Ni3Sn3Bi (Cm), (010) surface, 8.2 Å film by DFT-PBEsol → work function 4.49 eV